| Crystal | System | Functional | Remark | Result |
|---|---|---|---|---|
| elementary step MoO₂Cl₂* → MoOCl₂* + O* on Si-covered Mo(110) with 10.7 preadsorbed Si atoms per nm² | periodic surface cell of 1.12 square nanometres | optB88-vdW//rev-vdW-DF2 | the same calculation in rev-vdW-DF2 missed its lab check on clean surfaces' barriers; the barrier may be too high, as the path starts above the reactants' lowest state; the saddle has no imaginary mode on a rigid slab; the surface itself rearranges | transition-state energy relative to the gas-phase reactant -1.54 eV; ΔE_a,app (covered − clean), with gas-phase reference states 3.17 eV |
| dissociation of adsorbed CO into adsorbed C and O atoms on Ru(0001) with 5.9 preadsorbed CO per nm² | periodic surface cell of 1.02 square nanometres | optB88-vdW//rev-vdW-DF2 | the same calculation in rev-vdW-DF2 missed its lab check on clean surfaces' barriers; any barrier to entering the layer is left out | transition-state energy relative to the gas-phase reactant 0.26 eV |